First-principles data

- wurtzite GaN in P63mc, Be on Ga's site next to Cd on Ga's site, in its lowest form at each charge: r2SCAN meta-GGA (remark: the pair may not be bound; not checked against measurements) double acceptor level (-1/-2) above E_v 0.86 eV, pressure coefficient of the (-1/-2) charge transition level with respect to the valence band edge 5 meV/GPa, pressure dependence of the (-1/-2) level depth below E_C, d(E_C − E_T)/dP 30 meV/GPa
- AlN(0001), with three F for every four top Al atoms, N atom (bonded to 2 C and Hf, and to Al of the surface; one of 2 alike) of intact adsorbed Hf(NMe2)4, coverage 1.00 per nm²: PBEsol ΔSCF on r2SCAN+rVV10 geometries (remark: its lab check passed, but had no case like this; the slab has an unscreened polarization field; partly dissociated, with a bond stretched by over 18%; the slab's own field lowers the top's lines by roughly 0.55 eV against the substrate's; a bond of the surface opens) E_B(N 1s) (adsorbate-free surface E_vac = 0, calibrated to one experimental line) 404.74 eV, ΔBE(N 1s) vs. the substrate peak 1.27 eV
- reaction Al(N(CH3)2)3* → Al(N(CH3)2)2* + N(CH3)2* on Al-terminated RuAl(100) precovered with 1.9 dmbd per nm², 1.61 nm² cell, dmbd: 2,3-dimethylbutadiene: rev-vdW-DF2 (remark: this method missed its lab check on clean surfaces' barriers; the layer rearranges into a higher form than its reference, and a lower one may exist; it binds differently on the clean surface) transition-state destabilization relative to the clean surface, both energies referenced to the gas (positive = less stable) 2.93 eV
- clean (100) surface of ZrN, etch step *NH2 + *NH → *N + NH3(g) (NH3 forming from NH2 and a neighbouring NH; once the site has reacted with 3 HCl), 1.36 nm² cell: RPBE//r2SCAN+rVV10 (remark: not checked against measurements; its electronic state is in doubt; the initial surface may have a lower form) ΔE_rxn including desorption of the products -0.21 eV, surface reaction energy before product desorption -0.99 eV
- amorphous SiC:H with a hydrogen content of 42 at.% (simulation cell Si40C44H60), reaction Si-C + HCl → Si-Cl + H-C of one molecule with one Si-C bond, at one 1.9 Å bond picked for a low transition state, with the attacked Si bonded to 4 C, and the leaving C to 4 Si at angles of 84°, 104° and 136° to the bond: PBE0-D3(BJ) on r2SCAN+rVV10 geometries (remark: the glass is a bond-switching model) calculated HOMO–LUMO gap at Γ of the initial molecule-free cell 4.57 eV, calculated Γ-point band gap of the supercell in the pre-reaction complex 4.58 eV, calculated cell bandgap at the Γ point after the reaction 4.59 eV
- the reaction Si2H6* → 2 SiH3* on Ni/Si-terminated NiSi(111) precovered with 2.6 PF3 per nm², 1.16 nm² cell: r2SCAN+rVV10//rev-vdW-DF2 (remark: not checked against measurements) ΔE_rxn (species adsorbed separately) -1.76 eV
- O vacancy with added NH near the interface of amorphous Al2O3 on amorphous SiO2, 1.2 Å into the amorphous Al2O3 from interface 1: r2SCAN meta-GGA (remark: one site in one model; a nearby site is lower; a lower state of another sort isn't counted; includes a wider rearrangement of the stack; a lower structure may be missing; the passivant doesn't stay bonded at the defect; not checked against measurements) binding energy (positive if bound) relative to a free NH radical, charge +2 before and after 2.05 eV, E_b vs. free NH radical (E_F = E_VBM of a-Al2O3, positive if bound) 2.05 eV
- α-cristobalite SiO2(101) surface with 4.9 single silanol groups per nm², C atom (bonded to 3 H and C; 2.6 Å above the adsorbate-free surface's top heavy atom) of intact adsorbed AlEt2Cl, coverage 0.61 per nm²: HSE06 ΔSCF on r2SCAN+rVV10 geometries (remark: not checked against measurements) core-level C 1s binding-energy shift (relative to C bonded to 3 H and C in gaseous AlEt2Cl, a mean over 2 such atoms) -1.07 eV
- amorphous InGaZnO_x (In/Ga/Zn molar ratio 5/1/6), O atom (neighbours In at 2.08 Å (which has 5 O), In at 2.17 Å (5 O), In at 2.18 Å (5 O), In at 2.32 Å (6 O)), defect-free, quenched sample 6: HSE06 ΔSCF on r2SCAN geometries (remark: not checked against measurements; a learned potential made the glass) O 1s core-level binding energy shift relative to the O average in the defect-free film 0.33 eV
- free-standing 1H-MoS2 monolayer with one top-face S monovacancy and a single H atom on the sheet: RPBE-D3(0) on r2SCAN+rVV10 geometries (remark: barely checked against measurements) E_b (most stable site, vs. free atom, positive when bound) 2.50 eV, adsorption energy vs ½ H2 at the lowest-energy site -0.22 eV, energy of the deepest site relative to adsorption on the pristine sheet -1.82 eV
- the reaction Si(CH3)3(N(C(CH3)(NCH(CH3)2))(CH(CH3)2))* → Si(CH3)2(N(C(CH3)(NCH(CH3)2))(CH(CH3)2))* + CH3* on Co(0001): rev-vdW-DF2 (remark: not checked against measurements) ΔE_rxn (species adsorbed separately) -0.99 eV
- monoclinic ZrO2, Zr-site Ag (Ag_Zr), charge -2, spin 1/2, about C1 symmetry, nucleus: Zr with 7 O at 1.99 to 2.28 Å, 3.71 Å from the atom with the most spin: r2SCAN on HSE06 geometries (remark: not checked against measurements) ⁹¹Zr quadrupole coupling constant C_Q -24.1 MHz
- AlH(CH3)2_ad → AlH(CH3)_ad + CH3_ad on Ta-precovered Al3Ta(110) (Al-term., 17.9 Ta_ad/nm²), 1.4 nm² cell: harmonic transition-state theory on rev-vdW-DF2 (remark: this method missed its lab check on clean surfaces' barriers; an adsorbed state may be short-lived; the barrier may be too high, as the path starts above the reactants' lowest state; further bonds break past the saddle) lg(k_rev/s⁻¹) at 300 °C, site-normalised, unit coverages 4.4
- Ge(110), with one H on each top Ge atom, etch step (*Ge)(*GeH)GeBr2 → the surface without it + GeBr2(g) (GeBr2 leaving; once the site has reacted with 1 HBr), 1.36 nm² cell: r2SCAN+rVV10 (remark: its k-points omit Γ, so the gap may be too wide) E_HOMO (slab, before reaction, vs. vacuum) -5.38 eV, lowest unoccupied orbital energy of the initial slab on the absolute vacuum scale -3.95 eV, E_HOMO − E_vac of the slab (after the step, any gaseous product desorbed) -5.02 eV, position of the slab's lowest empty electronic level after the step and loss of any gaseous product (vacuum level set to zero) -3.61 eV
- H transfer to the surface (SiH3CH3* → SiH2CH3* + H*) on the Si-terminated CoSi2(111) slab with a preadsorbed Cl layer of 9.9 atoms nm⁻², 1.12 nm² cell: harmonic transition-state theory on optB88-vdW//rev-vdW-DF2 (remark: the same calculation in rev-vdW-DF2 missed its lab check on clean surfaces' barriers; the surface itself rearranges; the layer has a lower arrangement that the search missed; the layer rearranges into a higher form than its reference, and a lower one may exist; may include a further rebuilding of the surface) base-10 logarithm of the forward reaction rate constant in s⁻¹ at 200 °C -15.3, base-10 logarithm of the forward reaction rate constant in s⁻¹ at 300 °C -10.8, base-10 logarithm of the forward reaction rate constant in s⁻¹ at 400 °C -7.5
- Ru(CO)5* → Ru(CO)4* + CO* on Ru(0001) with 3.8 CO/nm² preadsorbed, 1.59 nm² cell: rev-vdW-DF2 (remark: this method missed its lab check on clean surfaces' barriers; a ligand is bound by another atom than usual; it may split as it lands; the saddle is mainly another motion than the bond's breaking) activation energy (E_a) relative to the adsorbed reactant state 0.04 eV